First-principles data

According to transition-state theory on HSE06-D3(BJ)//r2SCAN+rVV10, the reaction O-H* + MoOF4 → O-MoOF3* + HF at a full inhibitor layer of (dimethylamino)trimethylsilane (bound by SiMe3(NMe2) + H* → SiC3H9* + C2H7N; 2.8 per nm²), less one molecule per cell, on amorphous SiO2 with 4.1 OH per nm² (1.45 nm² cell, gas at 10 Pa) (remark: not checked against measurements; one patch of a glass that a learned potential made; the slab has a lower form; with estimated vibrations) has a log₁₀ of the net reaction rate per surface site (s⁻¹) at 250 °C, side reactions ignored of -2.1, a log₁₀ of the net reaction rate per surface site (s⁻¹) at 400 °C, side reactions ignored of -1.6 and a log₁₀ of the net reaction rate per surface site (s⁻¹) at 550 °C, side reactions ignored of -1.3.
At the r2SCAN ΔSCF level, an O atom (of a hydroxyl; neighbours Ga at 1.98 Å (which has 5 O), In at 2.20 Å (6 O), Zn at 2.30 Å (5 O); H at 0.969 Å; 0.97 Å from the defect) at interstitial H (charge +1; as a hydroxyl; nearest metals Zn at 2.5 Å, Ga at 2.5 Å, In at 2.6 Å, Zn at 2.6 Å and In at 2.9 Å) in InGaZnO₄ (amorphous) (remark: a learned potential made the glass; includes a lasting rearrangement of the glass; without the cell's charged background, about 0.2 eV higher per unit of positive charge) shows a XPS chemical shift ΔE_b of the O 1s level relative to its mean in the defect-free film of 1.65 eV.
According to PBEsol on HSE06 geometries, a carbon interstitial defect (Cᵢ) in monoclinic HfO₂ (charge -1, spin 1/2, about C1 symmetry, nucleus: Hf with 7 O at 2.05 to 2.24 Å, 4.79 Å from the atom with the most spin) (remark: this charge is never the stable one; the isotropic part lacks core polarization) has a ¹⁷⁷Hf isotropic hyperfine parameter a_iso of 11.8 MHz and an axial part (A∥ − A_iso)/2 of the ¹⁷⁷Hf hyperfine tensor of 1.08 MHz.
According to rev-vdW-DF2//r2SCAN+rVV10, the reaction Br(g) → Br(surface) on TiN(100) + 1.4 Br/nm² (adsorbed on the bare surface) (0.71 nm² supercell) (remark: not checked against measurements) has a mean ΔE_rxn from zero up to this coverage of -3.44 eV.
According to rev-vdW-DF2, decomposition of surface-bound cyclo[C(CH(CH₃)₂)CH₂CH₂C(CH₃)CHCH] to adsorbed cyclo[C(CH(CH₃)₂)CHCH₂C(CH₃)CHCH] and adsorbed H over Ru(101̄1) has a carbon-hydrogen distance in the activated complex (bond being broken) of 1.38 Å, a transition-state imaginary-mode wavenumber with immobile slab atoms, sign dropped of 338 cm-1, a q_Bader(ads) at the TS of -0.33 e and a ZPE correction to the forward barrier of -0.06 eV.
At the rev-vdW-DF2//r2SCAN+rVV10 level, the reaction HCl(g) → Cl(surface) + 1/2 H2(g) on Cl-covered W(110) at a coverage of 10.6 Cl atoms/nm², starting from the clean surface (0.85 nm² supercell) (remark: r2SCAN+rVV10 missed its lab check) shows a mean ΔE_rxn from zero up to this coverage of -1.56 eV.
According to rev-vdW-DF2//r2SCAN+rVV10, clean alpha-phase Al₂O₃(0001) substrate after ClF₃ adsorption (intact molecule, surface coverage 0.73 nm^-2) (remark: not checked against measurements; at best metastable, as a reacted form is lower in r2SCAN+rVV10) has an adsorption energy E_ads (negative = exothermic) of -1.08 eV.
At the r2SCAN+rVV10 level, an N atom (bonded to 2 H and N; donating an H bond to F) of intact adsorbed N2H4 on Si(100)-(2×1) with the dangling bond of every dimer atom saturated by one F (coverage 0.85 × 10¹⁴ cm⁻²) shows an internuclear distance of the nitrogen-hydrogen bond of 1.02 Å, a r(N-N) of 1.44 Å, a H···F distance of the donated hydrogen bond of 2.17 Å and a z coordinate relative to the highest non-hydrogen atom of the slab without adsorbate of -0.2 Å.
At the transition-state theory on r2SCAN+rVV10 level, MoO2Cl2 adsorbed on a full inhibitor layer of butyl(dimethylamino)dimethylsilane (bound by SiMe2(nBu)(NMe2) → SiC8H20N* + ½ H2; 2.0 per nm²), less one molecule per cell, on bare Mo(110) slab (1.54 nm² periodic slab, gas held at 10 Pa) (remark: not checked against measurements; with estimated vibrations) shows a base-10 logarithm of the equilibrium fractional coverage of the intact adsorbate at 400 °C, without reactions of 0.0.
According to r2SCAN+rVV10, one Ru atom on free-standing monolayer 1T-SnS2 with two S vacancies, one in each face and as close as they can be (remark: this method missed its lab check) has an E_sheet + E_free atom − E_sheet+atom at the most stable site of 6.08 eV, a transition-state energy relative to the isolated atom, for passage through the sheet of -4.25 eV, a ΔE at the most stable site vs. bulk Ru of 0.59 eV, an energy change on moving one Ru atom from the bulk to the transition state for crossing the sheet of 2.42 eV, an energy at the global minimum site vs. adatom on the pristine sheet of -1.36 eV and an energy at the through-sheet saddle point with respect to an adatom on the defect-free sheet of 0.47 eV.